{"compound": "hydroxylated m-HfO2(001) with 7.6 bridging OH per nm²", "system": "reaction O-TaCl4* + H2O → O-TaCl3(OH)* + HCl (co-reactant's ligand exchange; following O-H* + TaCl5 → O-TaCl4* + HCl; the grafted Ta is bonded to two O of the surface), computational cell spanning 1.06 nm^2", "method": "RPBE//r2SCAN+rVV10", "remark": "not checked against measurements", "binding energy of the reactant to the surface (negative if bound) [eV]": -0.51, "reaction energy from separated reactants to separated products at the most favorable site found [eV]": -0.30}